{"formula": "YTm3Li4Se8", "sg": "R-3m", "xc": "r²SCAN", "energy above the ground-state hull [meV per atom]": 1, "density ρ [g cm⁻³]": 5.76}
{"formula": "CrTl2Cl5", "sg": "P4/mmm", "xc": "r2SCAN+U+rVV10", "energy above the ground-state hull [meV per atom]": 53, "density ρ [g cm⁻³]": 4.77, "heat of formation with spin-orbit effects included [eV/atom]": -1.227}
{"formula": "Mo2NdRbO8", "sg": "Pbcn", "xc": "r²SCAN", "remark": "4f levels left out", "energy above the ground-state hull [meV per atom]": 0.0, "density ρ [g cm⁻³]": 4.47}
{"formula": "C15H20N2O", "sg": "Cc", "xc": "r2SCAN+rVV10", "energy above the ground-state hull [meV per atom]": 135, "cohesive energy (E_coh) [eV/atom]": 4.73, "density ρ [g cm⁻³]": 1.27}